Calculated properties

| Crystal | Space group | System | Theory | Remark | Result |
|---|---|---|---|---|---|
| monoclinic HfO2 | #14 | Nb dopant on a Hf site next to the N interstitial, charge +1, spin 1/2, about C1 symmetry, nucleus: N with 1 O at 1.33 Å, 1 Nb at 2.09 Å and 2 Hf at 2.21 to 2.46 Å, part of the defect and with the most spin | r2SCAN on HSE06 geometries | this charge is never the stable one | Voronoi spin population of the atom 0.535 electrons |
| CH3 on Ru(0001) in the presence of preadsorbed Cp (1.3 × 10¹⁴ cm⁻²) | - | 1.59 nm² cell | rev-vdW-DF2 | - | nearest-neighbour C_ads–Ru_surf distance 2.27 Å; carbon–hydrogen bond length in the adsorbate 1.12 Å |
| SiO2(101) (α-cristobalite, 4.9 single silanols/nm²) | - | band of the bend of OH bonded to Si (mixed with the Si-O stretch of OH bonded to Si; motion of the slab's own bonds; 4 modes per cell) at the reacting site before the step O-H* + MoOCl4 → O-MoOCl3* + HCl, 1.6 nm² cell | r2SCAN+rVV10 | such values missed their lab check in r2SCAN+rVV10 | harmonic wavenumber of the lowest mode in the band 980 cm⁻¹; position of the band's highest-lying mode in the harmonic approximation 985 cm⁻¹ |
| HfZrO4 | #7 | La dopant on a Hf site next to an O monovacancy, polar orthorhombic phase, Hf and Zr in alternate (001) planes, charge +2, spin 1/2, on the O site with 2 Hf and 1 Zr at a mean 2.11 Å, about C1 symmetry, nucleus: Hf with 7 O at 2.01 to 2.24 Å, 2.2 Å from the atom with the most spin | DD-PBE0 on HSE06 geometries | the defect's images may have set the spin's place; the isotropic part lacks core polarization | ¹⁷⁷Hf Fermi contact hyperfine interaction -21.3 MHz; ¹⁷⁷Hf anisotropic hyperfine parameter b (A∥ = a + 2b) -0.76 MHz |
| polar orthorhombic (Pca21) HfO2 with N on 3.12% of the anion sites and compensating vacancies on 1.56% of the O sites | - | (001) film at -2% biaxial strain, Hf32O61N2 cell, uniform polarization reversal with oxygen crossing the cation planes, through Pbcm | r2SCAN+rVV10 | this method missed its lab check; real films switch at far lower fields | homogeneous-switching coercive field from the path's steepest slope, forward 22.0 MV/cm; Ec (intrinsic, max. path slope, backward) 20.7 MV/cm |
| non-crystalline In–Ga–Zn oxide with [In]:[Ga]:[Zn] = 1:3:2 | - | O atom (bonded to 2 In and 1 Zn; 3.26 Å from the defect) at an O vacancy (charge 0; the missing O was bonded to 1 In and 2 Zn; nearest metals Zn at 1.8 Å, In at 1.8 Å, Zn at 1.8 Å, In at 3.4 Å and In at 3.4 Å) | r²SCAN | such values missed their lab check; a learned potential made the glass | C_Q(¹⁷O) 5.46 MHz; asymmetry parameter of the nuclear quadrupole interaction 0.49 |
| sphalerite ZnSe | - | Pb dopant on a Zn site, net spin 1 μB at charge +1 and 0 μB at charge 0 | HISS | such barriers missed their lab check, and real ones can be far lower | classical electron trapping barrier from configuration-coordinate potential energy curves, defect charge +1 before capture 1.10 eV; Marcus electron-capture barrier, q = +1 1.38 eV; classical hole-capture energy barrier from the crossing of the configuration-coordinate curves, initial charge 0 0.61 eV; Marcus barrier for hole capture in charge state 0 0.41 eV |
| amorphous InGaO_x (In/Ga = 1/5) | - | In atom (neighbours O at 2.15, 2.15, 2.18, 2.20, 2.26 and 2.41 Å; nearest metal Ga at 2.98 Å; 4.31 Å from the defect) at an O vacancy holding one H (charge 0; as H on metal; the missing O was bonded to 4 Ga; nearest metals Ga at 1.9 Å, Ga at 2.1 Å, Ga at 2.5 Å, Ga at 2.5 Å and Ga at 2.6 Å) | LAK on r2SCAN geometries | not checked against measurements; a learned potential made the glass; it may ionize in a larger cell; the isotropic part lacks core polarization; this form is never the stable one in HSE06 | a_iso(¹¹⁵In) 150 MHz; ¹¹⁵In A-tensor principal value (smallest by absolute value) 146 MHz; intermediate-magnitude principal value of the ¹¹⁵In hyperfine tensor 147 MHz; ¹¹⁵In HFCC (largest-magnitude principal component) 157 MHz |